We ran DFT (PBE) on Tl2LaLuS4 in C2/m and found that its average Tl-site bond length (6 nearest neighbors) is 3.296 Å.

When monoclinic AuTlCl₄ in C2/m is calculated with PBE+D3(BJ), the average Tl-site bond length (6 nearest neighbors) is 2.658 Å.